Nb2 Pd1 (100) in Fmmm, 7.2 Å film by HISS+SOC -> computed band-gap energy 0.0 eV
Ir1 S4 Sn1 in C2/m by rVV10 -> B_0 48 GPa
Al3 La9 O2 in P-3m1, substitutional N impurity at the O site, 1 in 4 by HSE06 hybrid DFT -> electronic DOS in a window of about ±0.4 eV centered on the Fermi energy 0.623 states/eV per atom
TiMo2Al2 in P4/mbm, (100) surface, 6.7 Å film by r2SCAN meta-GGA -> work function 4.2 eV